Task: estimate the PET-MAD-S 1.6 (machine-learned potential) result for a neutral Mg vacancy in MgZnGa6 in P4/mmm (32-atom cell, from the pure elements).
Answer: formation energy 0.53 eV

Task: estimate the HSE result for neutral antisite Si on the Zn sublattice (Si_Zn) in monoclinic Zn2Si3O8 in C2/m, No. 12 (relative to the pure elements, supercell of 26 atoms) (remark: doubtful: it includes the strain energy of another functional's geometry).
Answer: formation energy 1.52 eV

Q: What does WC give for a neutral Si vacancy defect (Vac_Si) (site 2 of 3) in monoclinic Mg3GeSi4N8 in C2, No. 5 (relative to the pure elements, supercell of 32 atoms) (remark: doubtful: it includes the strain energy of another functional's geometry)?
A: The formation energy is 5.51 eV.

Q: What does GGA-PBEsol give for neutral H in an interstitial position (H_i) in cubic Hf3N4 in I-43d, No. 220 (28-atom host supercell, N-rich regime)?
A: The formation energy is 2.08 eV.

Task: estimate the GGA-PBEsol result for a neutral Al vacancy defect (Vac_Al) (3-fold site) in hexagonal Ba4SrGaAl5 in P-6m2, No. 187 (relative to the pure elements, supercell of 33 atoms).
Answer: formation energy 1.07 eV

Task: estimate the r2SCAN+D3(BJ) result for neutral antisite Al on the Cu sublattice (Al_Cu) in orthorhombic Pt2CuAl6 in Immm, No. 71 (relative to the pure elements, supercell of 36 atoms).
Answer: formation energy 0.76 eV

Task: estimate the r²SCAN result for a neutral Bi vacancy defect (Vac_Bi) in monoclinic SrAgBiSe3 in P2_1/m, No. 11 (relative to the pure elements, supercell of 24 atoms).
Answer: formation energy 3.33 eV

Q: What does r2SCAN+D3(BJ) give for a neutral P self-interstitial (P_i) in monoclinic In4Al2NP5 in Pm, No. 6 (relative to the pure elements, supercell of 24 atoms)?
A: The formation energy is 2.04 eV.

Task: estimate the PBEsol+D3 result for a neutral In vacancy defect (Vac_In) (site 2 of 8) in monoclinic In2PAs in Cm, No. 8 (relative to the pure elements, supercell of 32 atoms) (remark: doubtful: it includes the strain energy of another functional's geometry).
Answer: formation energy 4.11 eV

Q: What does MACE-MPA-0 (machine-learned potential) give for a neutral Al vacancy defect (Vac_Al) (site 1 of 5) in trigonal WMoAl10 in P312, No. 149 (relative to the pure elements, supercell of 36 atoms)?
A: The formation energy is 1.55 eV.

Task: estimate the r2SCAN+D3(BJ) result for neutral antisite Ta on the Nb sublattice (Ta_Nb) (site 2 of 2) in rhombohedral TaNb2WS8 in R3m, No. 160 (relative to the pure elements, supercell of 36 atoms).
Answer: formation energy -0.01 eV

Q: What does GGA-PBEsol give for a neutral Cu vacancy defect (Vac_Cu) in tetragonal TiCuSb in I4/mmm, No. 139 (relative to the pure elements, supercell of 30 atoms)?
A: The formation energy is 0.40 eV.